Simulation summary

Q: What does PBEsol ΔSCF on r2SCAN+rVV10 geometries give for an N atom (in C7H11HfN; bonded to 2 C and Hf; accepting 2 H bonds from O) of the adsorbed product of the step O-H* + O-Hf(C5H5)(NMe2)2* → (O)2Hf(C5H5)(NMe2)* + HNMe2 (earlier: HfCp(NMe2)3 binds at O-H and loses NMe2 as HNMe2) on hydroxylated hexagonal La2O3(0001), with 10.0 OH per nm² (coverage 0.83 per nm²) (remark: its lab check passed, but had no case like this; one of several forms of this termination; the surface is metastable, as it has a lower form; the product may have lower forms; a little less sure, as it converged slowly)?
A: The E$_B$(N 1s) (adsorbate-free surface E$_{vac}$ = 0, calibrated to one experimental line) is 402.09 eV.

Task: estimate the LAK ΔSCF on r2SCAN geometries result for an N atom (bonded to 5 Ti at 2.06 to 2.10 Å; 3.0 Å from the defect's centre; 4.3 Å into the electrode from the electrode's other outer plane) at an N vacancy (4.3 Å into the electrode from the electrode's outer plane) in a stack of TiN(001)/a-HfO$_2$/TiN(001) stack with 5.2 extra O atoms per nm² (remark: atoms' shifts narrowly missed their lab check; one small model of the interface; the stack has a lower, rebuilt form; includes a wider rearrangement of the stack).
Answer: Fermi-level-referenced N 1s binding energy (calibrated with one measured line) 396.58 eV and ΔBE of N 1s (reference: mean line inside the electrode, defect absent) -0.66 eV

Task: estimate the r2SCAN ΔSCF on r2SCAN+rVV10 geometries result for a surface N atom (bonded to H, and to C of the adsorbate; accepting 2 H bonds from N; 2.0 Å above the adsorbate-free surface's top heavy atom) beside reacted CO2 (turned into CHNO2 (with NH from the slab, on Ti)) on NH/TiN(111) (1 ML, bulk-continuation N sites) (surface coverage 1.08 nm⁻²) (remark: its lab check passed, but had no case like this; an idealized termination; other products may be lower; the hole is probably overscreened in this small cell).
Answer: N 1s BE (vs. E$_F$, one-point calibration to experiment) 397.64 eV, XPS chemical shift of N 1s from the substrate component 0.42 eV and N 1s core-level shift from the substrate line (final-state part only) 1.93 eV

Task: estimate the PBEsol ΔSCF on r2SCAN+rVV10 geometries result for an N atom (in C4H10N; bonded to 2 C, and to Ge of the surface) of the adsorbed product of the step SiH2(NEt2)2 → SiH2(NEt2)* + NEt2* on unpassivated germanium (100) in the p(2×2) tilted-dimer structure (surface coverage 0.78 nm⁻²) (remark: its lab check passed, but had no case like this; the product may have lower forms).
Answer: E$_B$(N 1s) (adsorbate-free surface E$_{vac}$ = 0, calibrated to one experimental line) 402.58 eV

Task: estimate the r2SCAN ΔSCF on r2SCAN+rVV10 geometries result for a surface N atom (bonded to 2 Si, and to O of the adsorbate; 0.3 Å above the adsorbate-free surface's top heavy atom) beside reacted O3 (split into OH (with H from the slab, on Si), O (on Si) and O (on N)) on β-Si3N4(0001) with 6.0 Si-H and 6.0 NH per nm² (surface coverage 0.67 nm⁻²) (remark: its lab check passed, but had no case like this; other products may be lower; less sure, as electrons probably drifted into a level that the hole pulls down).
Answer: E$_B$(N 1s) (adsorbate-free surface E$_{vac}$ = 0, calibrated to one experimental line) 404.01 eV, XPS chemical shift of N 1s from the substrate component 2.53 eV and N 1s core-level shift from the substrate line (final-state part only) -0.53 eV

Task: estimate the PBEsol ΔSCF on r2SCAN+rVV10 geometries result for an N atom (in C8H21N2Sn; bonded to 2 C and Sn; accepting an H bond from O; one of 2 alike) of the adsorbed product of the step O-H* + Sn(tBu)(NMe2)3 → O-Sn(tBu)(NMe2)2* + HNMe2 on (101) surface of α-cristobalite SiO$_2$ with a single-silanol density of 4.9 nm⁻² (surface coverage 0.61 nm⁻²) (remark: its lab check passed, but had no case like this; the product may have lower forms).
Answer: E$_B$(N 1s) (adsorbate-free surface E$_{vac}$ = 0, calibrated to one experimental line) 404.30 eV

Q: What does r2SCAN ΔSCF on r2SCAN+rVV10 geometries give for a surface N atom (bonded to 2 H and 2 Hf, and to Hf of the adsorbate; donating an H bond to Cl; 0.1 Å above the adsorbate-free surface's top heavy atom) beside intact adsorbed HfCl4 on aminated monoclinic HfO2(001), with 3.8 bridging NH2 and 3.8 bridging OH per nm² (coverage 0.95 per nm²) (remark: its lab check passed, but had no case like this; the surface is metastable, as it has a lower form)?
A: The E$_B$(N 1s) (adsorbate-free surface E$_{vac}$ = 0, calibrated to one experimental line) is 402.32 eV.

Task: estimate the r2SCAN ΔSCF on r2SCAN+rVV10 geometries result for an N atom (bonded to 2 C and Si) of intact adsorbed SiH2(NEt2)2 on bare Cu(111) (coverage 0.67 per nm²) (remark: its lab check passed, but had no case like this).
Answer: N 1s BE (vs. E$_F$, one-point calibration to experiment) 398.30 eV

Q: What does PBEsol ΔSCF on r2SCAN+rVV10 geometries give for an N atom (in C9H24N3Zr; bonded to 2 C and Zr; one of 2 alike) of reacted Zr(NEtMe)4 (split into C9H24N3Zr (on Mo and O) and C3H8N (on Mo)) on Mo(110)-(2×1) with 0.5 ML of O in threefold hollow sites (surface coverage 0.55 nm⁻²) (remark: its lab check passed, but had no case like this; other products may be lower)?
A: The N 1s BE (vs. E$_F$, one-point calibration to experiment) is 397.75 eV.

Q: What does PBEsol ΔSCF on r2SCAN+rVV10 geometries give for an N atom (bonded to 2 C, and to Ti of the surface; one of 2 alike) of intact adsorbed Sn(NMe2)4 on clean C54-TiSi$_2$(001) (surface coverage 0.64 nm⁻²) (remark: its lab check passed, but had no case like this; the thin slab distorts; the surface is metastable, as it has a lower form; partly dissociated, with a bond stretched by over 18%; at best metastable, as a reacted form is lower)?
A: The N 1s BE (vs. E$_F$, one-point calibration to experiment) is 398.14 eV.

Q: What does PBEsol ΔSCF on r2SCAN+rVV10 geometries give for an N atom (in C12H33N4Zr; bonded to 2 C and Zr; one of 3 alike) of reacted Zr(NEtMe)4 (turned into C12H33N4Zr (with H from the slab, on O)) on amorphous Al$_2$O$_3$ surface with OH at an areal density of 7.2 nm⁻² (surface coverage 0.45 nm⁻²) (remark: its lab check passed, but had no case like this; one small patch, and a learned potential made the glass; the surface is metastable, as it has a lower form; other products may be lower)?
A: The E$_B$(N 1s) (adsorbate-free surface E$_{vac}$ = 0, calibrated to one experimental line) is 402.99 eV.

Q: What does PBEsol ΔSCF on r2SCAN+rVV10 geometries give for an N atom (in C6H18N3Sn; bonded to 2 C and Sn) of reacted Sn(NMe2)4 (split into C6H18N3Sn (on Al) and C2H6N (on Al)) on bare Al(111) surface (surface coverage 0.91 nm⁻²) (remark: its lab check passed, but had no case like this; other products may be lower; the hole is probably overscreened in this small cell; a charge-transfer final state, so the main line may lie higher)?
A: The N 1s BE (vs. E$_F$, one-point calibration to experiment) is 397.92 eV.